## TaCuGa [Cmcm]
DFT (r2SCAN) results
volume: 14.2 Å³/atom

## Tm₂Rh₃Al₉H₂ [Cmcm], spin polarization neglected
DFT (r2SCAN) results
ρ_calc: 6.37 g/cm³
DOS at the Fermi level: 0.077 per eV per atom

## Zr₈C₃O₂ [C2/m], (100) surface
DFT (r2SCAN) results
WF: 4.11 eV

## chalcopyrite ZnGeAs2 [I-42d]
hybrid DFT (HSE06) results
calculated band-gap energy: 0.98 eV
measured: band gap 1.16 eV (thermal gap, extrapolated to 0 K, conductivity)

## NaSnSbTe3 [C2/m], neutral Te vacancy, Te-rich
r²SCAN+rVV10 results
defect formation energy: 1.79 eV

## 3R-silver ferrite, (011̄2) surface
r²SCAN+U results
surface formation energy: 0.76 J m⁻²

## Sc₇Si₂Te₂ [Imm2], (010) surface
DFT (r2SCAN) results
ΔE_ads of undissociated CH₄ at the r²SCAN level: -0.17 eV

## (XeF₂)(IF₅) [I4/m], (112) surface
r²SCAN+rVV10 results
surface formation energy: 0.15 J m⁻²

## ordered GeTe₀.₇₅S₀.₂₅ [R3m]
r²SCAN+rVV10 results
volume: 26.0 Å³/atom

## W3B2 [P4/mbm]
DFT (r2SCAN) results
ρ_calc: 16.58 g/cm³
ΔE vs. competing phases: 34 meV atom⁻¹
cohesive energy Ec: 7.53 eV atom⁻¹
DOS at the Fermi level: 0.40 per eV per atom

## TiW₈ [I4/mmm]
DFT (r2SCAN) results
bulk modulus B: 293 GPa

## ZrTiW4 [F-43m]
DFT (r2SCAN) results
formation energy: -0.04 eV atom⁻¹